Calculations on MgSn5Se6 (P4mm, #99) with DFT-LDA (remark: doubtful: the gap is so narrow that the bands may be crossed or inverted) yield a computed VBM–CBM gap of 0.05 eV.
Calculations on PtSnS2Se2 (Pm, #6) with DFT-LDA (remark: doubtful: the gap is so narrow that the bands may be crossed or inverted) yield a computed VBM–CBM gap of 0.14 eV.